tetragonal KNa₂CrO₄ (I-42m), (100) surface, 5.7 Å film | PBEsol | total magnetic moment per atom: 0.1 Bohr magnetons per atom
rhombohedral HfTa₂MoC₃ (R3m), (11-20) surface, 7.8 Å film | r2SCAN+SOC | WF: 3.9 eV